Simulation summary

HSE06 on r²SCAN geometries gives a Zn atom (bonded to 4 O and 1 H; to 5 O without the defect; 1.81 Å from the defect) at interstitial H (charge -1; as H on metal; nearest metals Zn at 1.7 Å, Zn at 1.8 Å, Zn at 1.9 Å, Ga at 3.1 Å and Ga at 3.5 Å) in amorphous gallium-zinc oxide (2:1 Ga:Zn) (remark: such values missed their lab check; a learned potential made the glass; usually not the lowest form at this charge; includes a lasting rearrangement of the glass) a ⁶⁷Zn quadrupolar coupling constant C_Q of -15.3 MHz.
HSE06 on r²SCAN geometries gives a Zn atom (bonded to 4 O; 2.99 Å from the defect) at an O vacancy holding one H (charge -1; as H on metal; the missing O was bonded to 2 In and 2 Zn; nearest metals In at 2.2 Å, In at 2.2 Å, Zn at 2.5 Å, Zn at 2.9 Å and Zn at 3.0 Å) in amorphous In-Ga-Zn oxide (In:Ga:Zn = 2:1:2) (remark: such values missed their lab check; a learned potential made the glass; it may ionize in a larger cell; metals trap two of the electrons, and in HSE06 such forms are almost never as stable as charge +1; includes a lasting rearrangement of the glass) a ⁶⁷Zn quadrupolar coupling constant C_Q of 25.7 MHz.
HSE06 on r²SCAN geometries predicts that a Zn atom (bonded to 3 O; to 4 O without the defect; 2.62 Å from the defect) at an O vacancy (charge 0; the missing O was bonded to 2 In and 2 Zn; nearest metals In at 1.7 Å, In at 2.2 Å, Zn at 2.2 Å, Zn at 2.6 Å and In at 3.4 Å) in a-In–Ga–Zn–O with cation ratio In:Ga:Zn = 4:2:3 (remark: such values missed their lab check; a learned potential made the glass) has a ⁶⁷Zn quadrupolar coupling constant C_Q of 55.2 MHz.
HSE06 on r²SCAN geometries predicts that a Zn atom (bonded to 4 O; 3.64 Å from the defect) at interstitial H (charge +1; as a hydroxyl; nearest metals Ga at 2.4 Å, Ga at 2.6 Å, In at 2.6 Å, Ga at 2.8 Å and Ga at 2.9 Å) in amorphous In-Ga-Zn oxide (In:Ga:Zn = 1:4:1) (remark: such values missed their lab check; a learned potential made the glass; includes a lasting rearrangement of the glass) has a ⁶⁷Zn quadrupolar coupling constant C_Q of 21.8 MHz.
DFT (r2SCAN) gives a Zn atom (neighbours O at 1.94, 1.94 and 2.09 Å; H at 1.62 Å; nearest metal Zn at 2.85 Å; 1.62 Å from the defect) at interstitial H (charge -1; as H on metal; nearest metals Zn at 1.6 Å, Zn at 1.7 Å, In at 3.2 Å, In at 3.4 Å and Zn at 3.4 Å) in a-InGaZnO4 (low density, 5.53 g/cc) (remark: such values missed their lab check; a learned potential made the glass; usually not the lowest form at this charge) a ⁶⁷Zn quadrupolar coupling constant C_Q of 38.1 MHz and a quadrupolar asymmetry of 0.29.
DFT (r2SCAN) predicts that a Zn atom (bonded to 4 O at 1.92 to 2.01 Å) in a-In–Ga–Zn–O with cation ratio In:Ga:Zn = 1:1:4 (defect-free, quenched sample 4) (remark: such values missed their lab check; a learned potential made the glass) has a ⁶⁷Zn quadrupolar coupling constant C_Q of 10.7 MHz and a quadrupolar asymmetry of 0.75.
LAK on r²SCAN geometries gives a Zn atom (bonded to 4 O; 3.07 Å from the defect) at interstitial H (charge -1; as H on metal; nearest metals Zn at 1.7 Å, Zn at 1.7 Å, Zn at 2.9 Å, In at 2.9 Å and Zn at 3.1 Å) in amorphous In-Zn oxide (In:Zn = 1:3) (remark: such values missed their lab check; a learned potential made the glass; usually not the lowest form at this charge) a ⁶⁷Zn quadrupolar coupling constant C_Q of 20.3 MHz.
LAK on r²SCAN geometries gives a Zn atom (bonded to 4 O at 1.91 to 2.09 Å) in a-In–Ga–Zn–O with cation ratio In:Ga:Zn = 2:2:1 (defect-free, quenched sample 3) (remark: such values missed their lab check; a learned potential made the glass) a ⁶⁷Zn quadrupolar coupling constant C_Q of 28.9 MHz.
HSE06 on r²SCAN geometries predicts that a Zn atom (bonded to 4 O; 3.37 Å from the defect) at interstitial H (charge +1; as a hydroxyl; nearest metals Ga at 2.2 Å, Zn at 2.4 Å, Zn at 2.5 Å, Zn at 2.6 Å and Ga at 2.7 Å) in amorphous gallium-zinc oxide (1:1 Ga:Zn) (remark: such values missed their lab check; a learned potential made the glass) has a ⁶⁷Zn quadrupolar coupling constant C_Q of 30.5 MHz.
DFT (r2SCAN) gives a Zn atom (bonded to 4 O; 3.84 Å from the defect) at an O vacancy (charge 0; the missing O was bonded to 2 In and 2 Zn; nearest metals Zn at 1.7 Å, Zn at 1.8 Å, In at 2.4 Å, In at 2.7 Å and Zn at 2.7 Å) in amorphous In-Ga-Zn oxide (In:Ga:Zn = 5:1:3) (remark: such values missed their lab check; a learned potential made the glass) a ⁶⁷Zn quadrupolar coupling constant C_Q of -30.0 MHz and a quadrupolar asymmetry of 0.19.
HSE06 on r²SCAN geometries gives a Zn atom (bonded to 4 O; 3.50 Å from the defect) at an O vacancy holding one H (charge +1; as H on metal; the missing O was bonded to 1 In and 3 Zn; nearest metals Zn at 1.9 Å, Zn at 2.0 Å, In at 2.4 Å, Zn at 2.8 Å and Zn at 3.1 Å) in amorphous In-Zn oxide (In:Zn = 1:5) (remark: such values missed their lab check; a learned potential made the glass) a ⁶⁷Zn quadrupolar coupling constant C_Q of 14.2 MHz.
DFT (r2SCAN) gives a Zn atom (bonded to 4 O; 1.80 Å from the defect) at an O vacancy (charge +2; the missing O was bonded to 2 In and 2 Zn; nearest metals Zn at 1.8 Å, Zn at 2.1 Å, In at 2.3 Å, In at 2.7 Å and Ga at 3.3 Å) in amorphous In-Ga-Zn oxide (In:Ga:Zn = 2:1:1) (remark: such values missed their lab check; a learned potential made the glass; includes a lasting rearrangement of the glass) a ⁶⁷Zn quadrupolar coupling constant C_Q of -28.5 MHz and a quadrupolar asymmetry of 0.54.
DFT (r2SCAN) predicts that a Zn atom (bonded to 4 O; 2.91 Å from the defect) at an O vacancy holding one H (charge +1; as H on metal; the missing O was bonded to 1 In and 3 Zn; nearest metals Zn at 1.9 Å, In at 1.9 Å, Zn at 2.1 Å, Zn at 2.6 Å and Zn at 3.3 Å) in amorphous indium-zinc oxide (1:1 In:Zn) (remark: such values missed their lab check; a learned potential made the glass) has a ⁶⁷Zn quadrupolar coupling constant C_Q of 27.2 MHz and a quadrupolar asymmetry of 0.45.
HSE06 on r²SCAN geometries gives a Zn atom (bonded to 5 O; to 4 O without the defect; 3.21 Å from the defect) at interstitial H (charge -1; as a hydroxyl; nearest metals Ga at 2.3 Å, Ga at 2.5 Å, Ga at 2.6 Å, Zn at 3.1 Å and Zn at 3.1 Å) in amorphous gallium-zinc oxide (1:2 Ga:Zn) (remark: such values missed their lab check; a learned potential made the glass; metals trap two of the electrons, and in HSE06 such forms are almost never as stable as charge +1; the sign means little, as η is near 1) a ⁶⁷Zn quadrupolar coupling constant C_Q of -14.1 MHz.
HSE06 on r²SCAN geometries predicts that a Zn atom (bonded to 4 O; 3.23 Å from the defect) at interstitial H (charge -1; as H on metal; nearest metals Zn at 1.7 Å, In at 2.0 Å, Ga at 2.9 Å, Zn at 2.9 Å and Zn at 3.2 Å) in amorphous In-Ga-Zn oxide (In:Ga:Zn = 3:1:2) (remark: such values missed their lab check; a learned potential made the glass; usually not the lowest form at this charge) has a ⁶⁷Zn quadrupolar coupling constant C_Q of 17.7 MHz.
HSE06 on r²SCAN geometries gives a Zn atom (neighbours O at 1.97, 2.03 and 2.11 Å; H at 1.64 Å; nearest metal Zn at 2.77 Å; 1.64 Å from the defect) at interstitial H (charge -1; as H on metal; nearest metals Zn at 1.6 Å, Zn at 1.9 Å, Zn at 2.6 Å, Ga at 2.8 Å and Zn at 3.2 Å) in a-In–Ga–Zn–O with cation ratio In:Ga:Zn = 1:1:2 (remark: such values missed their lab check; a learned potential made the glass; usually not the lowest form at this charge) a ⁶⁷Zn quadrupolar coupling constant C_Q of 44.4 MHz and a quadrupolar asymmetry of 0.30.
DFT (r2SCAN) predicts that a Zn atom (bonded to 5 O; 2.29 Å from the defect) at interstitial H (charge -1; as a hydroxyl; nearest metals Zn at 2.3 Å, Zn at 2.3 Å, Zn at 2.5 Å, In at 2.6 Å and Ga at 2.7 Å) in a-In–Ga–Zn–O with cation ratio In:Ga:Zn = 5:1:6 (remark: such values missed their lab check; a learned potential made the glass; it may ionize in a larger cell; metals trap two of the electrons, and in HSE06 such forms are almost never as stable as charge +1; includes a lasting rearrangement of the glass) has a ⁶⁷Zn quadrupolar coupling constant C_Q of -11.0 MHz and a quadrupolar asymmetry of 0.42.